RbLaThTiO6 (space group P4/nmm); r²SCAN; shear modulus 49 GPa; Young's modulus 127 GPa
GaSc7N7 (space group P3m1); r²SCAN; shear modulus 99 GPa; Young's modulus 252 GPa
Cr4Gd4SiO20 (space group I41/a); r²SCAN; shear modulus 44 GPa; Young's modulus 116 GPa
ZrNbS3 (space group P21/m); r²SCAN; shear modulus 46 GPa; Young's modulus 116 GPa
HgPt8BaSi8 (space group P4/m); r²SCAN; shear modulus 55 GPa; Young's modulus 146 GPa
ScSb2Te2 (space group R-3m); r2SCAN+rVV10; shear modulus 15 GPa; Young's modulus 40 GPa
Cr2Li2O7 (space group Pnma); r2SCAN+rVV10; shear modulus 6 GPa; Young's modulus 17 GPa
Mg2Sn3Se8 (space group P213); r2SCAN+rVV10; shear modulus 21 GPa; Young's modulus 54 GPa